With our DFT code (r²SCAN), we obtain for 10^20.11 cm⁻³ Ga-doped germanium grown at a temperature of 800 °C (remark: in holes, at the solubility limit) a log10 of the maximum achievable doping in cm⁻³ of 20.88.
Calculations on LuYTi4Si2 in Amm2 with r²SCAN yield a formation energy from the elements of -0.53 eV/atom.
Calculations on Th3O4Se2 in I4/mmm with HSE06 yield a calculated minimum direct band gap of 2.01 eV.
Experiment gives WO2I2 (monoclinic) a density of 6.39 g/cm³ (298 K). Calculations on WO2I2 in Imm2 with r²SCAN yield a density of 6.16 g/cm3, an energy above the convex hull of competing phases of -28 meV per atom and a cohesive energy (E_coh) of 4.57 eV/atom.
With HSE06, we obtain for Cs2HgI4 in P21/m a calculated minimum direct band gap of 2.83 eV.
Calculations on α-Ba2P2O7 with r²SCAN yield a calculated band-gap energy of 5.90 eV.
With PBEsol, we obtain for SrAgBi in P63/mmc a density of 7.71 g/cm3 and a DOS at the Fermi level of 0.04 per eV per atom.
With r²SCAN+rVV10, we obtain for hexagonal LiSrPO4 a density of 3.52 g/cm3, an energy above the convex hull of competing phases of 54 meV per atom and a cohesive energy (E_coh) of 5.59 eV/atom.
With r²SCAN, we obtain for RaPtSi in P213 a net spin moment of 0.00 Bohr magnetons per atom.
Calculations on BaLuPt2 in Pmn21 with r²SCAN yield a net spin moment of 0.00 Bohr magnetons per atom.
Calculations on the (1 0 1) surface plane of ThRuGe2 in Pnma with RPBE yield an energy of carbon adsorption with the revised Perdew–Burke–Ernzerhof (RPBE) functional of 2.13 eV.
Calculations on P-doped ZnTe (10^19.2 cm⁻³) grown at 400 °C with an anion share of 0.3 with VASP (PBEsol with hybrid band edges) yield a log10 of the p-type carrier density in 1/cm³ of 19.20, an acceptor binding energy of 0.0447 eV, a log10 of the compensating charge density in e/cm³ of 16.89 and a thermodynamic supersaturation of 0.554 eV.